Simulation summary

monoclinic Hg₂ZnTe₃ [Cc] by r2SCAN+rVV10 → magnetic moment 0.0 Bohr magnetons per atom
Cs4AuI3 [P4/mmm] by r2SCAN+rVV10 → magnetic moment 0.0 Bohr magnetons per atom
tetragonal KNb₇Bi₂ [P4/nmm] by r2SCAN+rVV10 → magnetic moment 0.0 Bohr magnetons per atom
tetragonal Sc₄Co₃Cd₃ [P4/mmm] by r2SCAN → magnetic moment 0.0 Bohr magnetons per atom
rhombohedral gallium(III) sulfide (Ga₂S₃) [R3m] by rev-vdW-DF2 → magnetic moment 0.0 Bohr magnetons per atom
Ca14Ti13O38H3(OH) [Pm] by r2SCAN+U → magnetic moment 0.0 Bohr magnetons per atom
tetragonal Nb₉O₂₁(AsO₄) [I4̄] by r2SCAN → magnetic moment 0.0 Bohr magnetons per atom
monoclinic La₄Si₄O₁₃ [P2₁] by r2SCAN → magnetic moment 0.0 Bohr magnetons per atom
monoclinic Ta₅₅Sb₈Se₁₀ [C2] by r2SCAN → magnetic moment 0.0 Bohr magnetons per atom
orthorhombic MgB₂C₂ [P222₁] by PBEsol → magnetic moment 0.0 Bohr magnetons per atom
monoclinic AlRhBr₂Cl₄ [C2/c] by r2SCAN+rVV10 → magnetic moment 0.0 Bohr magnetons per atom
cubic LaCu₃Rh₄O₁₂ [Im3̄] by r2SCAN → magnetic moment 0.0 Bohr magnetons per atom
Ta5Se2 [I4/mmm] by r2SCAN+rVV10 → magnetic moment 0.0 Bohr magnetons per atom
Ca5Ta4O15 [P-3c1] by HSE06 → magnetic moment 0.0 Bohr magnetons per atom
cubic Na₃Dy₄BiCu₂₄O₃₂ [Im3̄] by r2SCAN+U (remark: 4f moments left out; the magnetic order is undecided) → magnetic moment 0.0 Bohr magnetons per atom
monoclinic radium nitrate (Ra(NO₃)₂) [P2₁/m] by r2SCAN+rVV10 → magnetic moment 0.0 Bohr magnetons per atom
orthorhombic Hf₅B₆ [Cmmm] by r2SCAN → magnetic moment 0.0 Bohr magnetons per atom
TiW4C5 [P-6m2] by r2SCAN → magnetic moment 0.0 Bohr magnetons per atom
triclinic Sr₃Hg₉TeS₁₁ [P1] by r2SCAN+rVV10 → magnetic moment 0.0 Bohr magnetons per atom
monoclinic RhIr₂S₄ [C2/m] by r2SCAN+rVV10 → magnetic moment 0.0 Bohr magnetons per atom
tetragonal silicon ditelluride (SiTe₂) [I4̄] by r2SCAN → magnetic moment 0.0 Bohr magnetons per atom
Ba3Nb5O15 [P4/mbm] by r2SCAN → magnetic moment 0.0 Bohr magnetons per atom
monoclinic PuCl₅ [C2/c] by r2SCAN+rVV10 (remark: the magnetic order is undecided) → magnetic moment 0.5 Bohr magnetons per atom
Pb3MgS4 [R-3m] by r2SCAN+rVV10 → magnetic moment 0.0 Bohr magnetons per atom
1T-titanium disulfide by r2SCAN+D4 → magnetic moment 0.0 Bohr magnetons per atom
triclinic Ti₁₅Sn₄WO₄₀ [P1] by r2SCANh → magnetic moment 0.0 Bohr magnetons per atom
trigonal CsB₄O₆ [P3̄] by r2SCAN → magnetic moment 0.0 Bohr magnetons per atom
triclinic GdGe₃₉PSe₃₂S₇ [P1] by r2SCAN (remark: the magnetic order is undecided) → magnetic moment 0.1 Bohr magnetons per atom
orthorhombic AgCuZnSiS₄ [Pna2₁] by HSE06 → magnetic moment 0.0 Bohr magnetons per atom
cubic cesium hafnium iodide (Cs₂HfI₆) [Fm3̄m] by r2SCAN+rVV10 → magnetic moment 0.0 Bohr magnetons per atom
rhombohedral ScGaS₃ [R3m] by r2SCAN+rVV10 → magnetic moment 0.0 Bohr magnetons per atom
monoclinic LuTi₈O₆ [P2/m] by r2SCAN → magnetic moment 0.0 Bohr magnetons per atom